hexagonal titanium silicocarbide (Ti3SiC2) (P63/mmc), Re_i diffusion / RPBE on r²SCAN geometries (remark: not checked against measurements) / migration barrier within the (001) plane 1.23 eV / upper bound on the migration barrier for three-dimensional diffusion 8.23 eV / formation energy of the highest transition state for Re migration, referenced to bulk Re 2.95 eV
orthorhombic titanium disilicide (TiSi2) (Cmcm), Pd_i diffusion, setting with a shortest and b longest / PBEsol on r²SCAN geometries (remark: not checked against measurements) / migration barrier within the (010) plane 2.55 eV / upper bound on the migration barrier for three-dimensional diffusion 3.43 eV / formation energy of the highest transition state for Pd migration, referenced to bulk Pd 4.20 eV
trigonal tungsten semicarbide (W2C) (P-31m), Fe_i diffusion / optB86b-vdW on r²SCAN geometries (remark: not checked against measurements) / migration barrier within the (001) plane 1.76 eV / barrier to long-range 3D migration 1.78 eV / formation energy of the highest transition state for Fe migration, referenced to bulk Fe 4.60 eV
diffusion of the pair of substitutional Co and a vacancy on Rh sites in bulk CsCl-type RhAl / DFT-r2SCAN (remark: not checked against measurements) / energy barrier for migration 3.63 eV
trigonal divanadium nitride (V2N) (P-31m), lithium diffusion via vacancies, occupying the V lattice site, associated with a missing V atom / RPBE on r²SCAN geometries (remark: not checked against measurements; a structure wasn't relaxed in its final electronic state; activation energies built on it missed their lab check) / migration barrier within the (001) plane 2.85 eV / upper bound on the migration barrier for three-dimensional diffusion 2.92 eV / highest transition-state energy among the impurity hops, referenced to the ground-state impurity–vacancy complex 1.34 eV
diffusion of the pair of substitutional Ti and a vacancy on Si sites along the Σ11 (113)[1-10] symmetric tilt grain boundary in fluorite NiSi2 / DFT-r2SCAN (remark: not checked against measurements) / barrier height for diffusive migration along [1-10] 2.18 eV / barrier height for diffusive migration along [33-2] 3.27 eV / minimum migration barrier over directions, relative to the bulk value 0.81 eV / migration barrier in the easiest direction minus the bulk's, plus the segregation energy -0.82 eV
diffusion of the interstitial N in bulk C11b MoSi2 / DFT-r2SCAN (remark: not checked against measurements) / energy barrier for migration 0.96 eV
CuAu-I ordered InGaAs2 (P-4m2), Pd migration by the interstitial mechanism, an ordered alloy, path: the lowest for long-range travel within one plane, charge 0 / DFT-r2SCAN (remark: not checked against measurements) / diffusion energy barrier 0.20 eV
cubic ruthenium monosilicide (RuSi) (Pm-3m), tungsten diffusion via vacancies, occupying the Ru lattice site, associated with a missing Ru atom / PBEsol on r²SCAN geometries (remark: not checked against measurements; activation energies built on it missed their lab check) / barrier to long-range 3D migration 3.60 eV / highest transition-state energy among the impurity hops, referenced to the ground-state impurity–vacancy complex 3.60 eV
cubic titanium monocarbide (TiC) (Fm-3m), gallium diffusion via vacancies, occupying the C lattice site, associated with a missing C atom / optB86b-vdW on r²SCAN geometries (remark: not checked against measurements; activation energies built on it missed their lab check) / barrier to long-range 3D migration 2.71 eV / highest transition-state energy among the impurity hops, referenced to the ground-state impurity–vacancy complex 1.75 eV
diffusion of the O self-interstitial along the (120) twin boundary in monoclinic HfO2, charge -2 / DFT-PBEsol (remark: the same calculation in r2SCAN missed its lab check; no finite-size charge correction; may depend on the cell's width) / E_m in the plane, perpendicular to [001] 1.43 eV / minimum migration barrier over directions, relative to the bulk value 0.11 eV
diffusion of the pair of substitutional O and a vacancy on N sites along the Σ11 (113)[1-10] symmetric tilt grain boundary in rock-salt TiN / DFT-PBEsol (remark: not checked against measurements) / barrier height for diffusive migration along [1-10] 2.10 eV / barrier height for diffusive migration along [33-2] 2.77 eV / minimum migration barrier over directions, relative to the bulk value -1.26 eV / migration barrier in the easiest direction minus the bulk's, plus the segregation energy -2.23 eV